First-principles data

| compound | space group | case | theory | remark | result |
|---|---|---|---|---|---|
| TaF₅ on unpassivated, bare W(110) | - | intact molecule, surface coverage 0.88 nm^-2 | r²SCAN+rVV10 | at best metastable, as a reacted form is lower in r2SCAN+rVV10 | Bader charge on the adsorbate (net, positive for electron loss) -1.02 e; work function change upon adsorption 0.57 eV |
| gaseous FeO | - | name: iron monoxide | r²SCAN-D4//ωB97X-D3(BJ) | not checked against measurements | vertical EA 1.34 eV; adiabatic EA 1.38 eV; vertical detachment energy (VDE) of the anion 1.43 eV |
| Mo-substituted orthorhombic Pca2_1 HfO₂ (Mo on 12.5% of cation sites) compensated by vacancies on 6.25% of cation sites | - | zero external stress, one Hf₂₆Mo₄O₆₄ SQS supercell, one domain, index 1 for the long axis and 3 for the polar axis, pointing along P relative to fluorite | DFT-LDA | not checked against measurements; uncertain, as one strain is very soft | d31 piezoelectric coefficient -6.7 pm/V; d32 piezoelectric coefficient -4.4 pm/V; d15 piezoelectric coefficient -5.6 pm/V; d24 piezoelectric coefficient 9.2 pm/V |
| gas-phase reaction CH2CHOH → CH2CHO + H | - | - | ωB97M-V//PBE0-D3(BJ) | not checked against measurements | reaction enthalpy Δ_rH at T = 298 K 354.5 kJ/mol |
| amorphous indium gallium zinc oxide with an atomic ratio of In:Ga:Zn = 1:2:1 | - | O atom (neighbours Ga at 1.89 Å (which has 4 O), Ga at 1.89 Å (4 O), Ga at 1.98 Å (5 O)), defect-free, melt-quenched sample 3 | LAK ΔSCF on r²SCAN geometries | not checked against measurements; a learned potential made the glass | XPS chemical shift ΔE_b of the O 1s level relative to its mean in the defect-free film 0.47 eV |
| ZrO₂ (polar orthorhombic Pca2₁) doped with Al on 6.25% of the cation sublattice and charge-balanced by vacancies on 1.56% of O sites | - | (001) film, -2% biaxial strain, Zr₃₀Al₂O₆₃ SQS cell, single domain, axis 1 = long axis, axis 3 ∥ P (fluorite reference) | r2SCAN meta-GGA | not checked against measurements | elastic constant C11 369 GPa; elastic constant C22 395 GPa; elastic constant C33 415 GPa; elastic constant C23 146 GPa; elastic constant C13 109 GPa; elastic constant C12 167 GPa |
| short-circuited metal-ferroelectric-metal capacitor of P4mm PbTiO₃(001) with IrO₂-terminated SrIrO₃(001) as the metal | - | t_FE = 17 cation layers, PbO-terminated, cubic perovskite SrIrO₃ strained to the FE lattice, sharp interfaces, single domain | LDA on r²SCAN+rVV10 geometries | the same calculation in HSE06 missed its lab check; a band edge is near the Fermi level in r2SCAN+rVV10, so carriers may spill into the film | electron Schottky barrier height with polarization pointing away from the interface 0.85 eV; electron barrier Φ_e at the interface with positive bound polarization charge -0.11 eV; hole barrier height for polarization directed away from the interface 0.75 eV; φ_Bp at the interface where P points from the film into the electrode 1.70 eV |
| Si2ON2 | Cmc21 | Re on Si's site, with the pure elements as reservoirs | HSE06 hybrid DFT | a hybrid suits this metal reservoir poorly; not checked against measurements | defect formation energy at mid-gap 6.57 eV; equilibrium charge state for a mid-gap Fermi level 0.00 e; formation energy at the VBM for charge state +2 2.96 eV; formation energy at the VBM for charge state +1 3.87 eV; formation energy at the VBM for charge state 0 6.57 eV; formation energy at the VBM for charge state -1 11.07 eV |
| the reaction RhF3* → RhF2* + F* on Rh(111) | - | - | rev-vdW-DF2 | this method puts whole depositions too far uphill | reaction energy E_rxn, non-interacting separate adsorbates -0.05 eV |
| Ru(0001) slab with an ordered (2×2) overlayer of O adatoms in threefold hcp positions (¼ monolayer) | - | Ru atom (in C14H17Ru; bonded to 10 C) of the adsorbed product of the step Ru(EtCp)2 → C14H17Ru* + H* (Ru(EtCp)2 dissociates at a C-H bond of an ethyl's CH3), adsorption density 0.99 nm⁻² | r²SCAN on r²SCAN+rVV10 geometries | the product may have lower forms | Bader effective charge of ruthenium in the ground state 0.61 e; QTAIM charge of Ru in the presence of the core hole, including the hole's charge 0.35 e; Bader electron gain ΔN of the adsorbate in response to core ionization (overestimates the transferred charge) 0.62 |
| aqueous cleavage of the Si-Si bond of SiH(NH2)2-SiH3 (a cluster model of silicon-rich nitride) by HF2⁻ | - | with 3 extra explicit water molecules and 1 M etchant, via an associative route | r²SCAN-D4/SMD//B3LYP-D4 | this method missed its lab check; the change with temperature is unreliable; probably overstates the barrier, as another protonated group would leave first | log10 of the pseudo-first-order Eyring rate constant per bond in s⁻¹ at 80 °C and 1 mol/L etchant 4.3 |
| B- and P-doped silica glass with B:P:Si = 3:2:14 (simulated as Si₂₈B₆P₄O₇₅) | - | one CO molecule, deepest energy well in a single cell, centered 3.15 Å from the closest atom of the undisturbed matrix, with a closest contact of 2.90 Å between C and B | r²SCAN+rVV10 | not checked against measurements; the glass is a bond-switching model | E(host + dissolved gas) − E(host) − E(free gas) -0.33 eV; solution-energy zero-point correction ΔE_ZPE 0.03 eV |
| Ir substituting for one Cu atom at a depth of 4.1 Å in Cu(111) | - | - | rev-vdW-DF2 | this method missed its lab check on pure metals | substitution energy of Ir for Cu relative to bulk Ir and bulk Cu 0.23 eV |
| gas-phase dissociative attachment (e + MnBr(CO) → CO + MnBr⁻) | - | - | PBE0-D3(BJ)//ωB97X-D3(BJ) | not checked against measurements | thermochemical threshold E_th(0 K) -0.54 eV |
| gaseous TaCl3(OMe) | - | name: trichloro(methoxo)tantalum | ωB97M-V//ωB97X-D3(BJ) | - | cation relaxation energy (E_relaxed − E_neutral geometry) -0.86 eV |
| solid Cu(C7H11N2)2 (C7H11N2 has SMILES CC([NH-])=CC1=NCCC1) | - | molecular crystal, sp. gr. P-1, Z(primitive) = 2 | r²SCAN+rVV10//rev-vdW-DF2 | the same calculation in rev-vdW-DF2 missed its lab check on differences between like compounds | electronic energy change on sublimation (no vibrational terms) 153.0 kJ/mol; heat of sublimation at 298 K 146.7 kJ/mol |
| β-MgPd3 | Pm-3m | - | RPBE + Boltzmann transport with electron-phonon scattering | the same calculation in r2SCAN missed its lab check on Hall coefficients for a constant mean free path | ordinary low-field Hall coefficient R_H at 295 K (negative for electrons) -1.57 ×10⁻¹⁰ m³/C; lattice-scattering-limited Hall mobility at 295 K 17 cm² V⁻¹ s⁻¹ |
| inward transport of atomic hydrogen at the silicon-terminated (112) facet of MoSi₂ in its tetragonal form | - | weakest-bound of 8 H adatoms per supercell (9.7 atoms/nm²), from its preferred subsurface site in the top 2.15 Å to its preferred site 2.15 to 4.3 Å below the surface, others still adsorbed | r²SCAN+rVV10 on rescaled rev-vdW-DF2 geometries | not checked against measurements | overall barrier height excluding zero-point energy 0.34 eV |
| layered hexagonal phase of GaN with a gadolinium cation fraction of 16.7%, constrained to stay flat | - | Ga₄₀Gd₈N₄₈ SQS supercell, one configuration, coherent with wurtzite (0001) at -3% biaxial strain | DFT-LDA | the same calculation in HSE06 missed its lab check; 4f levels left out | theoretical band-gap energy (counting any defect levels) 1.26 eV |
| step from TiCl₄* + H* to TiCl₃* + HCl* on the C49-TiSi₂(021) slab terminated by silicon (axes chosen so that b > c > a) | - | - | r²SCAN+rVV10//rev-vdW-DF2 | this method puts whole depositions too far uphill; the surface itself rearranges | reaction energy E_rxn, non-interacting separate adsorbates 0.31 eV |
| a-InGaZnO₄ surface, OH coverage 6.9 nm⁻² | - | reaction O-Zr(NMe2)3* + H2O → O-Zr(NMe2)2(OH)* + HNMe2 (co-reactant's ligand exchange; following O-H* + Zr(NMe2)4 → O-Zr(NMe2)3* + HNMe2; the grafted Zr is bonded to one O and one OH of the surface), A = 1.16 nm² per surface cell | rev-vdW-DF2//r²SCAN+rVV10 | r2SCAN+rVV10 missed its lab check on barriers; a higher saddle may lie on the way; a lower path may exist; one patch of a glass that a learned potential made | surface reaction barrier from the adsorbed reactant, E_act 0.81 eV; TS energy vs. separated reactants -0.26 eV; barrier for the back reaction of the adsorbed products 0.99 eV |
| clean Si₀.₂₅Ge₀.₇₅(001)-(2×1) surface of a layer commensurate with the silicon lattice (−3.0% in-plane strain) | - | reaction AsH3(g) → AsH2* + H* (dissociative adsorption) at the two atoms of one dimer (bare Si and bare Si), A = 2.36 nm² per surface cell | transition-state theory on RPBE//r²SCAN+rVV10 | r2SCAN+rVV10 missed its lab check on barriers; one random arrangement of the alloy | log10 of the rate in s⁻¹ per unoccupied site for gas-phase reactant at 1 Torr crossing the barrier at 300 °C -0.2; log10 of the rate in s⁻¹ per unoccupied site for gas-phase reactant at 1 Torr crossing the barrier at 400 °C 0.2; log10 of the rate in s⁻¹ per unoccupied site for gas-phase reactant at 1 Torr crossing the barrier at 500 °C 0.5; log10 k_ads→TS (k in s⁻¹) at 300 °C 8.4; log10 k_ads→TS (k in s⁻¹) at 400 °C 9.0; log10 k_ads→TS (k in s⁻¹) at 500 °C 9.5 |
| [As(C₄H₃O₆)(OH)₃]- in aqueous media | - | octahedral, singlet, ligand bound by 2 alcohol O and 1 carboxyl O, protonated at carboxyl O; ligand, in any protonation state: L-tartrate | B3LYP-D4/C-PCM with no outer waters | - | shortest bond length from As to the ligand's alcohol O 1.866 Å; longest bond length from As to the ligand's alcohol O 1.893 Å; length of the bond between As and the carboxyl O of the ligand 2.004 Å; shortest As–O(hydroxide) distance 1.800 Å; As–OH bond length (max) 1.825 Å |
| amorphous Si₃N₄ surface with 4.3 NH₂ nm⁻² and 4.3 NH nm⁻² | - | reaction N-[C4H8O]* + HfCp(NMe2)3 → N-Hf(C5H5)(NMe2)2* + [C4H8O]NMe2* (HfCp(NMe2)3 = (cyclopentadienyl)tris(dimethylamido)hafnium) at a full inhibitor layer of butanal (bound by butanal → C4H8O*; 0.9 per nm²), A = 1.16 nm² per cell | rev-vdW-DF2//r²SCAN+rVV10 | not checked against measurements; a structure isn't fully relaxed; from a constrained structure, not a true saddle; its edge-sharing tetrahedra may be unusually reactive; one patch of a glass that a learned potential made; the slab has a lower form | apparent activation energy relative to the separated reactants 4.46 eV; E_TS − E_IS, with the adsorbed state as initial state (IS) 5.44 eV |